Within HSE, AlBAs2 (R3m) (remark: doubtful: it includes the strain energy of another functional's geometry) is found to have an E_form of -0.15 eV atom⁻¹. Within r²SCAN, a Nb-for-Hf substitution (Nb_Hf) in HfCoSi (hafnium cobalt silicide) (Pnma, orthorhombic) (1 in 8) is found to have a ΔE_sub of 0.32 eV. Within GGA-PBEsol, a (110) thin film of Rh5Ni intermetallic (about 8 Å thick ({100} on the underlying cubic axes)) is found to have an a of 3.768 angstrom, a unit-cell edge length b of 11.00 angstrom, an avg. NN distance rNN of 2.552 angstrom and a thickness d from the bottommost to the topmost atom of 5.560 angstrom. The (101) face of CaNi2Cu4 intermetallic (I4/mmm, tetragonal) (7.6 Å film) was studied in HSE, where its WF equals 4.27 eV. An Ir-for-Sn substitution (Ir_Sn) in distrontium stannate (Cmce, orthorhombic) (1 in 4) was studied in HSE (remark: doubtful), where its ΔE_sub equals 3.09 eV. Within r²SCAN, the (001) face of AlBiS2 (aluminum bismuth sulfide) (P2/c, monoclinic) (11.8 Å film) is found to have an average DOS within approximately ±0.2 eV of the Fermi level of 0.149 states/eV per atom. Co3GeNiSi (Pmn2_1, orthorhombic) was studied in MACE-MPA-0 (machine-learned potential), where its volume equals 11.2 Å³ per atom. Within HSE, chalcopyrite silver aluminum disulfide is found to have a calculated largest energy gap near the Fermi level of 3.159 eV and a calculated HOMO-LUMO gap of 3.159 eV. Experiment gives AgAlS2 (I-42d) a band gap of 3.13 eV (chalcopyrite). A Zr-for-Ta substitution (Zr_Ta) in A15 AuTa3 (1 in 24) was studied in GGA-PBEsol, where its ΔE_sub equals -0.36 eV. Within GGA-PBEsol, CuGeHgNaS4 (C2, monoclinic) is found to have a formation energy referenced to the I-42m phases of Na2HgGeS4 and Cu2HgGeS4 of 18.20 meV per atom. A Pb-for-P substitution (Pb_P) (site 5 of 7) in Ag3P11 (silver phosphide) (Cm, monoclinic) (1 in 22) was studied in r²SCAN+rVV10 (remark: doubtful: it includes the strain energy of another functional's geometry), where its ΔE_sub equals 1.05 eV. Within GGA-PBEsol, Sc2InSi2 (P4/mbm) is found to have a bulk modulus B of 96 GPa.